Rb2RuClBr5 in I4mm was studied in GGA-PBEsol, where its bulk modulus B_0 equals 14 GPa. Within PET-OMAD-S (machine-learned potential), Cs3RbTe2 in P-4m2 is found to have a bulk modulus B_0 of 11 GPa. Within r²SCAN, La2Cu2GeSn in P-6m2 is found to have a bulk modulus B_0 of 76 GPa. Within PET-OMAD-S (machine-learned potential), Cs2HgSiSe4 in I-4 is found to have a bulk modulus B_0 of 22 GPa. Within MACE-MPA-0 (machine-learned potential), YNiInSi2 in I-4m2 is found to have a bulk modulus B_0 of 101 GPa. MoGeSi in Fdd2 was studied in GGA-PBEsol, where its bulk modulus B_0 equals 194 GPa. ZrHf3Al2C2 in P3m1 was studied in GGA-PBEsol, where its bulk modulus B_0 equals 140 GPa. B5AlP4As2 in P3m1 was studied in GFN1-xTB (tight binding), where its bulk modulus B_0 equals 128 GPa. RbTlS2 in P-6m2 was studied in GGA-PBEsol, where its bulk modulus B_0 equals 21 GPa. Within N12, CdSnPAs in I2_12_12_1 is found to have a bulk modulus B_0 of 59 GPa. Ga3BP4 in P-4m2 was studied in GFN1-xTB (tight binding), where its bulk modulus B_0 equals 84 GPa. LuScV2O8 in I-4 was studied in PET-OMat-S (machine-learned potential), where its bulk modulus B_0 equals 152 GPa. NbPtIr4 in F-43m was studied in HSE, where its bulk modulus B_0 equals 313 GPa. Within Stillinger-Weber (force field), Zn7S6Te in Imm2 is found to have a bulk modulus B_0 of 87 GPa. Within GGA-PBEsol, Zr4Si4Se3S in I4mm is found to have a bulk modulus B_0 of 113 GPa. Zn6SSe2Te3 in P3m1 was studied in PET-OMAD-S (machine-learned potential), where its bulk modulus B_0 equals 56 GPa. Zn4Si in Im-3m was studied in PET-MAD-S 1.6 (machine-learned potential), where its bulk modulus B_0 equals 71 GPa. Within GGA-PBEsol, Ti4MoCu3 in P4/mmm is found to have a bulk modulus B_0 of 148 GPa. Al5N2PAs2 in R3m was studied in GGA-PBEsol, where its bulk modulus B_0 equals 93 GPa. Within GGA-PBEsol, zinc metasilicate in P-1 is found to have a bulk modulus B_0 of 70 GPa. In experiments on ZnSiO3 (high-pressure P21/c clinopyroxene), the bulk modulus is 68 GPa (high-pressure phase, K0 referred to zero pressure). Within HSE, TiV2SiC4 in P3m1 is found to have a bulk modulus B_0 of 214 GPa. HfScCoNi in Amm2 was studied in GGA-PBEsol, where its bulk modulus B_0 equals 133 GPa. Within GGA-PBEsol, K2ScSbTe4 in P2/m is found to have a bulk modulus B_0 of 31 GPa. Within PET-OMat-S (machine-learned potential), ScPd2 in Fddd is found to have a bulk modulus B_0 of 128 GPa. Within GGA-PBEsol, AgMg4Zn in Cmmm is found to have a bulk modulus B_0 of 50 GPa. SrPdIrGe2 in I-4m2 was studied in GGA-PBEsol, where its bulk modulus B_0 equals 89 GPa. EuNi3 in R-3m was studied in GGA-PBEsol, where its bulk modulus B_0 equals 88 GPa. Within r²SCAN, SrAg2SiS4 in I222 is found to have a bulk modulus B_0 of 51 GPa. Ga3Al5 in Cmmm was studied in GGA-PBEsol, where its bulk modulus B_0 equals 70 GPa. Zr8Ni3Ge in P422 was studied in PET-OMat-S (machine-learned potential), where its bulk modulus B_0 equals 113 GPa. Within r²SCAN, NiAlH6 in R-3 is found to have a bulk modulus B_0 of 31 GPa. Within DFT-LDA, P2SSe2 in C2/m (remark: doubtful: it relaxed to a cell whose proportions differ from the given one's by over 8%) is found to have a bulk modulus B_0 of 44 GPa.